Simulation summary

[HSE06] zinc-blende InAs (F-43m), interstitial P: shortest P–As bond length, q = +1 = 2.32 Å
[HSE06 on HSE06+D3(BJ) geometries] amorphous Al2O3 on monolayer MoS2, O atom (bonded to 1 H at 0.97 Å and 2 Al at 1.76 to 1.96 Å; 2.1 Å into the amorphous Al2O3 from the interface) in a stack (remark: one small model of the interface): ground-state intrinsic atomic orbital charge q_IAO of O = -0.81 e
[scalar-relativistic Hartree-Fock] tellurium–tantalum neutral-atom pair in isolation, spin-polarized (unrestricted), lowest state found (remark: unlike r2SCAN's): net number of unpaired electrons at 0.4 Å = 3, net number of unpaired electrons at 0.5 Å = 1, net number of unpaired electrons at 1.3 Å = 5, net number of unpaired electrons at 1.8 Å = 3, net number of unpaired electrons at 2 Å = 3, net number of unpaired electrons at 2.2 Å = 3
[r²SCAN ΔSCF on r²SCAN+rVV10 geometries] clean TiN(100), surface N atom (bonded to 5 Ti, and to Si of the adsorbate; level with the adsorbate-free surface's top heavy atom) beside intact adsorbed SiH4, 0.86 nm⁻² coverage (remark: its lab check passed, but had no case like this): N 1s core-electron binding energy (CEBE) from EF on a scale anchored to one measured line = 397.52 eV, N 1s chemical shift referenced to the substrate's own N 1s line = 0.30 eV, initial-state contribution to the N 1s core-level shift relative to the substrate peak = 0.02 eV, N 1s XPS shift due to final-state effects, measured from the substrate's own peak = 0.28 eV
[PBE0-D3(BJ)//ωB97X-D3(BJ)] gas-phase dissociation Zn(OH)(dmap) → Zn(dmap) + OH, dmap: 1-dimethylamino-2-propoxo (remark: not checked against measurements): bond cleavage energy at 0 K = 4.18 eV
[ωB97M-V//ωB97X-D3(BJ)] gas-phase dissociation MoCp(CO)2(NO)⁺ → MoCp(CO)2⁺ + NO (remark: not checked against measurements; far from the other functionals; the double hybrid and the other functionals disagree; a ground state's spin is unsure): ΔE of dissociation at 0 K = 2.48 eV
[scalar-relativistic r²SCAN] silicon–iodine neutral-atom pair in isolation, lowest-energy state found, ratio of the interatomic potential to the unscreened nuclear repulsion (remark: not checked against measurements): screening function at r = 1.2 Å = 0.00710, screening function at r = 1.3 Å = 0.00528, screening function at r = 1.4 Å = 0.00381, screening function at r = 1.5 Å = 0.00263, screening function at r = 1.6 Å = 0.00171, screening function at r = 1.8 Å = 0.000455
[r²SCAN-D4//ωB97X-D3(BJ)] reactant complex of the gas-phase oxidative addition Ru(dmbd)(CO)2 + HCl → RuH(dmbd)Cl(CO)2, singlet; dmbd: 2,3-dimethylbutadiene (remark: not checked against measurements): relative enthalpy at 298 K (vs. separated reactants) = -42.2 kJ/mol